Computed values

Sc3HfAl8 [P3m1] | r2SCAN | resistivity from phonons at 300 K (in the basal plane): 20.83 μΩ cm | resistivity from phonons at 300 K (along c): 33.19 μΩ cm | electron-phonon coupling constant λ: 0.219 | electrons' mean free path at 300 K: 9.082 nm
CaCu2P2 [P-3m1] | SCAN+rVV10 | volume: 17.0 Å³/atom
carbon dioxide [R-3c], at 3 GPa | HSE06+D3(BJ) | lowest optical phonon at the zone centre (negative if imaginary): 42.65 cm⁻¹
InSbTe2 [Cm] | N12-SX | volume: 34.1 Å³/atom
Zr3S2Se4 [P-3m1] | r2SCAN+D3(BJ) | computed band gap: 0.58 eV
Ta2Ni3Ir [R-3m], cell parameters taken from Ta2CoNi3 | r2SCAN-L | density of states within about 0.2 eV of the Fermi level: 1.079 states/eV per atom
HfTi2Zn3 [P-3m1] | PBEsol (remark: without LO-TO splitting) | highest zone-center phonon: 261 cm-1
Ni6TaSb [Cmmm] | HSE06 | formation energy: -0.21 eV/atom
FrK4Br5 [Immm], +3.6% uniaxial strain along [010] | r2SCAN | computed smallest direct gap: 4.700 eV
RbMgAgTe2 [I-4m2], -0.5% strain applied along the [001] axis | PBEsol | static dielectric constant: 11.4
YTeH [P-6m2], -2.4% strain applied along the [0001] axis | SevenNet-0+D3(BJ) (machine-learned potential) | energy relative to the unstrained cell: 4.272 meV/atom | uniaxial stress, positive in tension: -3.030 GPa
Al3W2Mo [P2/m] | PBEsol+DMFT | largest lasting moment of a d shell in the paramagnet: 0.082 μB | largest instantaneous moment of a d shell: 1.720 μB | mass enhancement of the quasiparticles: 1.027
Cs2CdTe2 [Ibam], cell parameters taken from Fr2CdTe2 | PBEsol (remark: without LO-TO splitting) | highest zone-center phonon: 151 cm-1
BAl3P3Sb [Pmm2] | PET-MAD-S 1.6 (machine-learned potential) (remark: without LO-TO splitting) | highest zone-center phonon: 632 cm-1
LaNiIn2Si [Imm2], cell parameters taken from LaPdIn2Si | r2SCAN | lowest optical phonon at the zone centre (negative if imaginary): -38.15 cm⁻¹
Ni2In [Fd-3m] | PBEsol (remark: doubtful) | electrons' mean free path at 300 K: 2.728 nm
InAl3S4 [P63mc] | rVV10 | volume: 23.4 Å³/atom
YCo2P2 [I4/mmm], ε_biax = -1.6% in the (100) plane | PBEsol | volume: 13.1 Å³/atom
V2MoCu [P4/nmm] | HSE06 | computed band gap: 0.00 eV
Ca3Mg2Cu2As4 [P-3m1] | PBEsol | lowest optical phonon at the zone centre (negative if imaginary): 62.28 cm⁻¹
HfTi5N6 [P-6m2] | optB86b-vdW | density of states within about 0.4 eV of the Fermi level: 0.377 states/eV per atom
Ca2Pd3Si [R-3m], ε_biax = +2% in the (11-20) plane | r2SCAN | computed band gap: 0.00 eV
Pb2MgSSe2 [Imm2] | vdW-DF | computed band gap: 0.94 eV
ScIn2Al [I-4m2] | SevenNet-0 (machine-learned potential) | volume: 21.6 Å³/atom
AuPd2Zn [P4/mmm] | PBEsol (remark: doubtful) | mean Fermi velocity: 4.636 10⁵ m/s
WTa2S5Te [P3m1] | HSE06+D3(BJ) | formation energy: -1.00 eV/atom
antimony sulfide bromide [P3m1], cell parameters taken from InSBr | PBEsol+D3(BJ) | computed smallest direct gap: 1.282 eV [observed: unstrained SbSBr (SbSI type, Pnma): band gap = 2.22 eV]
PtNO2F6 [Cmmm] | r2SCAN+rVV10 | density of states within about 0.2 eV of the Fermi level: 0.514 states/eV per atom | spin polarisation near the Fermi level: -93.45 % | largest spin moment on one atom: 0.423 μB
AuAsS [Cm] | r2SCAN+D3(BJ) | density: 8.247 g/cm³ | mean distance to the nearest neighbour: 2.330 Å | lattice constant a: 8.178 Å | lattice constant b: 5.590 Å | lattice constant c: 5.751 Å | β of the conventional cell: 111.4 °
PbRuTeO6 [P312], ε_biax = -2% in the (0001) plane | SevenNet-0 (machine-learned potential) (remark: without LO-TO splitting) | highest zone-center phonon: 568 cm-1
Rb2VF4 [I4/mmm] | r2SCAN+D3(BJ) (remark: doubtful: it includes the strain energy of another functional's geometry) | formation energy: -3.07 eV/atom
Ba3Hf2ZrO9 [P-3m1] | PBEsol (remark: without LO-TO splitting) | highest zone-center phonon: 789 cm-1